With HSE06, we obtain for tetragonal ZnBiO<sub>2</sub>I (I4mm, No. 107) a calculated E<sub>gap</sub> of 2.40 eV.

Calculations on tetragonal ordered Sc<sub>0.25</sub>In<sub>0.25</sub>Al<sub>0.5</sub>N (P-4m2, No. 115) ((001) biaxial strain, ε = +2.4%) with GGA-PBEsol yield an elastic strain energy of 7.303 meV/atom and a mean in-plane stress σ<sub>∥</sub> (positive = tensile) of 3.760 GPa.

Calculations on tetragonal BaMgAg (P4/nmm, No. 129) with GGA-PBEsol yield a ΔH<sub>f</sub> of -0.20 eV per atom.

Calculations on β-MoB<sub>2</sub> (R-3m, No. 166) with HSE06 (remark: without LO-TO splitting) yield a highest-frequency Γ mode without LO–TO splitting of 933 cm^-1.

With r²SCAN, we obtain for trigonal PbGe<sub>6</sub>Si (P3m1, No. 156) a ΔH<sub>f</sub> of 0.14 eV per atom.

With HSE06, we obtain for ScPS2 (Cm) a volume per atom of 24.1 Å^3/atom.

With r2SCAN+rVV10, we obtain for hexagonal Ti<sub>3</sub>Co<sub>2</sub>Ir<sub>3</sub> (P-62m, No. 189) a volume per atom of 13.5 Å^3/atom.

Experiment gives unstrained Au2Al (phase not stated) a band gap of 0 eV (metallic, no gap). With GGA-PBEsol, we obtain for MoSi2-type Au<sub>2</sub>Al ((001) biaxial strain, ε = -1%) a calculated E<sub>gap</sub> of 0.00 eV.